free-standing (111) slab of polar orthorhombic (Pca21) Hf0.5Zr0.5O2 with 6 cation layers, polar c axis, alternate Hf and Zr layers, 1 × 2 in-plane cell, OH⁻/H⁺ passivation (2 of each, OH⁻ on the positive face, H⁺ on the negative face), 2 Y-for-Hf substitution and 1 O vacancy per 91 Å² cell, dopants in the outermost cation plane at the negative face; one-shot HSE06 on r2SCAN+rVV10 orbitals and geometries (remark: not checked against measurements; includes a lasting rearrangement of the host); dopant formation energy with bixbyite Y2O3 as source and monoclinic HfO2 as sink: -0.693 eV per Y
freestanding anatase (I41/amd) TiO2 (101) slab with 6 cation layers, 2 × 1 lateral supercell, no passivation, Y_Ti ×2 and V_O ×1 per 39 Å² cell, dopants in the outermost cation plane; LDA on r2SCAN+rVV10 geometries (remark: not checked against measurements); solution energy (taking up bixbyite Y2O3 and giving off rutile TiO2): 0.747 eV per Y; change in E_vac(dopant side) − E_vac(far side) due to doping: -1.21 eV
free-standing (100) slab of polar orthorhombic (Pca21) HfO2 with 6 cation layers, polar axis c, 1×2 cell, bare, doped with 1 Y for Hf and 1 interstitial H per 51 Å² cell, dopants in the middle layers; PBEsol on r2SCAN+rVV10 geometries (remark: not checked against measurements; the doped film is only metastable); solution energy for uptake of bixbyite Y2O3 and H2O and release of monoclinic HfO2: 0.222 eV per Y; unsigned change in vacuum-level step relative to the undoped film: 0.23 eV
free-standing rutile (P42/mnm) GeO2(110) slab with 6 cation layers, dopants in the second cation layer: 2 Y for Ge and 1 O vacancy in a bare 2×1 cell of 36 Å²; one-shot HSE06 on r2SCAN+rVV10 orbitals and geometries (remark: not checked against measurements); solution energy (taking up bixbyite Y2O3 and giving off rutile GeO2): 1.131 eV per Y